Computed values

| Compound | Space group | System | Method | Formation energy [eV per atom] |
|---|---|---|---|---|
| orthorhombic Sb(BF4)F4 | Cmcm | - | r2SCAN+rVV10 | -2.63 |
| triclinic GeWO5 | P-1 | - | r2SCAN+rVV10 | -2.11 |
| trigonal FeTi(BO3)2 | P-31c | - | r2SCAN+U | -2.62 |
| triclinic Fe2SeS2 | P-1 | - | r2SCAN+rVV10 | -0.46 |
| monoclinic Zn2B6Sb5 | C2/m | no spin | r2SCAN+rVV10 | 0.01 |
| orthorhombic V2RuAg | Cmmm | - | DFT-r2SCAN | -0.01 |
| monoclinic Fe2Pd4SeS3 | Cm | no spin | DFT-r2SCAN | -0.24 |
| Ti4Ta7Mn | P42/mmc | - | DFT-r2SCAN | 0.06 |
| orthorhombic Na2MgS2 | Ibam | - | r2SCANh | -1.44 |
| orthorhombic SrAu5Al2As | Pmmn | - | DFT-r2SCAN | -0.52 |
| orthorhombic Ti2Zn3Si | Pmm2 | - | DFT-r2SCAN | -0.37 |
| D03 Ta3W | - | - | DFT-r2SCAN | -0.04 |
| monoclinic PtZrIrS5 | P2/m | - | r2SCAN+rVV10 | -0.94 |
| AuIrO4 | C2/c | - | DFT-r2SCAN | -0.31 |
| rhombohedral Zr7C2 | R3m | - | DFT-r2SCAN | -0.47 |
| tetragonal Mn4Rh4C | I4/mmm | - | DFT-r2SCAN | -0.34 |
| orthorhombic MgV3Si2O8 | Cmcm | - | r2SCAN+U | -2.73 |
| Mg2NiP2 | I4/mmm | - | r2SCAN+rVV10 | -0.53 |
| trigonal ScCr2As2 | P-3m1 | - | r2SCAN+rVV10 | -0.67 |
| tetragonal ScSbN | P4/nmm | - | r2SCAN+rVV10 | -0.95 |
| monoclinic Fe3C4H6S3 | C2/m | - | DFT-r2SCAN | -0.29 |
| hexagonal Y2ScBi2Te | P63/mmc | - | DFT-r2SCAN | -1.18 |
| tetragonal Mn2IrAl | P4/mmm | - | DFT-r2SCAN | -0.54 |
| tetragonal La2AcMnPO3Te | P4/nmm | - | DFT-HSE06 | -2.71 |